First-principles data

According to HSE06, In on Hf's site near the interface of amorphous HfO2 on amorphous In3GaZn2O8 (1.2 Å into the amorphous HfO2 from interface 1, at a site bonded to 6 O) (remark: one site in one model; shallow levels aren't counted) has a charge state stable throughout the band gap of amorphous In₃GaZn₂O₈ of -1 e.